## diffusion of the interstitial N along the (101)[010] symmetric tilt grain boundary in θ-CuAl2
RPBE results
remark: not checked against measurements; a lower structure of the clean boundary exists
energy change on moving the defect from bulk CuAl2 to the boundary (negative if energetically favourable): -0.46 eV

## diffusion of the interstitial C along the coincidence interface of Al-terminated θ-CuAl2(001) with N-terminated WC-type TaN(0001), lattices matched 3:15 by surface cells, in-plane rotation 15°, TaN lattice strained to fit by 0.1% and -3.7%
RPBE results
remark: the same calculation in r2SCAN missed its lab check; an idealized interface; metastable, as the host can rebuild around the defect
energy change on moving the defect from bulk CuAl2 to the boundary (negative if energetically favourable): -0.47 eV